DFT results

compound, case, method, remark, initial-state oxygen 1s core-electron binding energy minus its mean value in the film without defects [eV], initial-state O 1s core-level binding energy shift relative to the same atom in the defect-free structure [eV]
low-density amorphous InGaZnO4 (4.75 g/cm³), "O atom (bonded to 1 In, 1 Ga and 1 Zn; 3.59 Å from the defect) at an O vacancy holding one H (charge -1; as H on metal; the missing O was bonded to 3 In; nearest metals In at 2.0 Å, In at 2.6 Å, In at 2.9 Å, Zn at 3.1 Å and In at 3.6 Å)", r2SCAN meta-GGA, "not checked against measurements; a learned potential made the glass; metals trap two of the electrons, and in HSE06 such forms are almost never as stable as charge +1; without the cell's charged background, about 0.2 eV higher per unit of positive charge; with the core hole its sign may differ", -0.07, 0.02